Simulation summary

crystal; case; theory; remark; binding energy relative to the free atom (positive = bound) [eV]
Mn adatom on Rh(111); prior to any reaction with the substrate; r2SCAN+rVV10; "this method missed its lab check; the slab's magnetism may be an artefact"; 3.72
a single Au adatom on monolayer MoTe2; unreacted with the surface; r2SCAN+rVV10; this method missed its lab check; 1.39